Computed values

| Crystal | Space group | Case | Method | Remark | Result |
|---|---|---|---|---|---|
| aqueous-phase Si–N bond cleavage by H2O in the silicon nitride model cluster SiF₃-N(SiH₃)₂ | - | 1 further explicit water, in pure water, associative path | ωB97M-V/C-PCM//B3LYP-D4 | this method missed its lab check | Gibbs free energy of the reactant complex relative to the separated reactants at 25 °C 26.7 kJ mol⁻¹; relative Gibbs energy of intermediate 1 (adduct, 25 °C, separated reactants = 0) 25.9 kJ mol⁻¹; ΔG(TS2, 2 H transfers) vs. separated reactants at 25 °C 73.1 kJ mol⁻¹; relative free energy at 25 °C of the adduct formed as the second intermediate, with the sum of the isolated reactants set to zero 1.5 kJ mol⁻¹; TS3 free energy vs. free reactants (Si-N bond rupture, 25 °C) 7.4 kJ mol⁻¹; free energy of the product complex with respect to the isolated reactants at 25 °C -11.0 kJ mol⁻¹ |
| dicobalt hexacarbonyl tert-butylacetylene adsorbed on amorphous HfO2 with 6.7 F per nm² | - | associative (non-dissociative) adsorption at 0.84 nm⁻² | ωB97M-V//r²SCAN+rVV10 | not checked against measurements; one small patch, and a learned potential made the glass; the surface is metastable, as it has a lower form | adsorbate binding energy E_b (more negative = stronger binding) -1.47 eV |
| gaseous AlCl3(NH3) | - | name: amminetrichloroaluminium | binary-encounter-Bethe (BEB) theory on G0W0 levels//ωB97X-D3(BJ) | not checked against measurements | total ionization cross section at an incident electron energy of 12 eV 0.189 Å²; total ionization cross section at an incident electron energy of 15 eV 2.49 Å²; total ionization cross section at an incident electron energy of 20 eV 6.34 Å²; total ionization cross section at an incident electron energy of 30 eV 11.6 Å²; total ionization cross section at an incident electron energy of 50 eV 15.5 Å²; total ionization cross section at an incident electron energy of 70 eV 16.1 Å² |
| HfO₄Zr | Pc, monoclinic | O monovacancy complexed with La incorporated on the Zr sublattice, 1Hf+2Zr-coordinated O site (mean 2.11 Å), net spin polarization 0 μB in the -1 charge state and 1 μB in the -2 charge state | DD-r²SCAN | one charge is never the lowest (negative U); such barriers missed their lab check, and real ones can be far lower | E_b,n (classical, CC diagram, q = -1 before capture) 0.00 eV; ΔE_b for e⁻ capture (Marcus), initial charge state -1 0.01 eV |
| a-In–Ga–Zn–O with cation ratio In:Ga:Zn = 1:3:6 | - | Zn atom (neighbours O at 1.96, 1.98, 2.01, 2.08 and 2.28 Å; nearest metal Ga at 2.86 Å; 4.99 Å from the defect) at an O vacancy holding one H (charge 0; as H on metal; the missing O was bonded to 1 In, 1 Ga and 1 Zn; nearest metals Ga at 2.1 Å, Zn at 2.2 Å, In at 2.2 Å, Zn at 3.3 Å and Zn at 3.5 Å) | DFT (r2SCAN) | a learned potential made the glass; it may ionize in a larger cell; this form is never the stable one in HSE06 | s contribution to the local spin moment in the PAW sphere 0.007 electrons; p component of the local spin magnetization in the PAW sphere 0.003 electrons; d-orbital spin population in the atom's PAW sphere 0.000 electrons |
| amorphous-phase Ga₂O₃ | - | Ga atom (bonded to 5 O; to 4 O without the defect; 3.89 Å from the defect) at an O vacancy (charge +2; the missing O was bonded to 3 Ga; nearest metals Ga at 2.4 Å, Ga at 2.7 Å, Ga at 2.8 Å, Ga at 3.0 Å and Ga at 3.0 Å) | HSE06 on r²SCAN geometries | such values missed their lab check; a learned potential made the glass | C_Q (e²qQ/h) of ⁷¹Ga 14.9 MHz |
| isolated Mg adatom on the bare GaAs(110) surface | - | - | r²SCAN+rVV10 | - | nearest-neighbour distance to Ga at the preferred adsorption site 2.59 Å; height above the topmost atom of the clean surface at the most stable adsorption site 0.80 Å; net Bader charge at the lowest-energy adsorption site 1.38 e; adatom local spin magnetic moment, magnitude, by Hirshfeld analysis at the energetically most favorable site 0.00 μB |
| amorphous In-Ga-Zn oxide (In:Ga:Zn = 3:2:1) | - | O atom (bonded to 1 In and 2 Ga at 1.84 to 2.23 Å), defect-free, quenched sample 4 | DFT (r2SCAN) | such values missed their lab check; a learned potential made the glass | ¹⁷O quadrupole coupling constant (C_Q) 4.11 MHz; electric-field-gradient (EFG) asymmetry η 0.20 |
| amorphous oxide of In and Zn in the atomic ratio 2:1 | - | O atom (neighbours Zn at 2.00 Å (which has 4 O), Zn at 2.01 Å (4 O), In at 2.15 Å (6 O), Zn at 2.20 Å (5 O)), defect-free quenched configuration #2, spectral broadening 1 eV, measured ZnO peak used as the energy calibration standard | r²SCAN with half a core hole | not checked against measurements; a learned potential made the glass | O K-edge absorption cross section at the 1st of 4 peaks 1.18 Mb; O K-edge absorption cross section at the 2nd of 4 peaks 0.97 Mb; O K-edge XAS peak height (absolute cross section, 3rd of 4 peaks) 0.68 Mb; maximum cross-section of the 4th of 4 peaks in the O K-edge absorption spectrum 0.45 Mb |
| Si-I | - | C interstitial complexed with a substitutional Au atom, total spin moment of 0 μB in the -1 charge state and 1 μB in the -2 charge state | DD-r²SCAN | the same atoms are lower as another defect; the spin is unsure; may be a broken-symmetry spin state; such values missed their lab check | emission bandwidth at 0 K for hole capture by a center of charge -2 0.11 eV |
| monolayer of MoS2, then modified (S replaced by 2 O: 2.9 per nm²) | - | recoil ejection of SO from the surface, 2.449 eV recoil of SO as a whole along the outward surface normal, 2 S-O bonds to the surface, S 0.87 Å below the highest atom, 1.40 nm² cell, 0 K, single trajectory, departing fragment = kicked atoms plus any ligands still attached, minus any atoms that broke away | r²SCAN molecular dynamics | may be off, as the trajectory didn't conserve energy well | Δz(t = 469.8 fs) of the outgoing fragment 3.51 Å; Δz(t = 556.8 fs) of the outgoing fragment 4.01 Å |
| the reaction HCHO* → HCO* + H* on Ir(111) precovered with 1.9 (EtCp) per nm² | - | 1.61 nm² cell | RPBE//rev-vdW-DF2 | any barrier to entering the layer is left out; the saddle is mainly another motion than the bond's breaking | transition-state energy referenced to the vapour-phase reactant 0.18 eV |
| cubic AlRu | Pm3̄m, cubic | vacancy-mediated Pd diffusion, from substitutional Pd on the Al sublattice plus an Al vacancy, the most stable pair having Pd on an Ru site | DFT (r2SCAN) | a structure wasn't relaxed in its final electronic state | Q_Bader(Pd), lowest-energy state -1.30 e; magnetic moment of Pd in the lowest-energy state 0.03 μB; defect relaxation volume in the ground state -2.0 Å³; d_min(Pd-Al) in the lowest-energy configuration 2.59 Å; d_min(Pd-Ru) in the lowest-energy configuration 2.71 Å |
| gas-phase dissociative ionization e⁻ + YCl2(NEt2) → YCl2⁺ + NEt2 + 2 e⁻ | - | - | r²SCAN-D4//ωB97X-D3(BJ) | not checked against measurements | thermodynamic threshold energy at 0 K 10.14 eV |
| pristine molybdenum (110) substrate | - | Br atom (in BrSi; bonded to Si) of reacted SiBr4 (split into BrSi (on Mo) and 3 × Br (on Mo)), surface coverage 0.89 nm⁻² | PBEsol ΔSCF on r²SCAN+rVV10 geometries | not checked against measurements; other products may be lower; a charge-transfer final state, so the main line may lie higher | Br 3d5/2 binding energy shift relative to Br bonded to Si in gas-phase SiBr₄ (work function of the adsorbate-free surface added) -2.77 eV |
| amorphous oxide of In and Ga in the atomic ratio 1:5 | - | Ga atom (bonded to 4 O; to 5 O without the defect; 2.26 Å from the defect) at an O vacancy (charge +2; the missing O was bonded to 3 Ga; nearest metals Ga at 2.2 Å, Ga at 2.3 Å, Ga at 2.3 Å, Ga at 3.4 Å and In at 3.4 Å) | LAK on r²SCAN geometries | such values missed their lab check; a learned potential made the glass | C_Q (e²qQ/h) of ⁷¹Ga 17.1 MHz |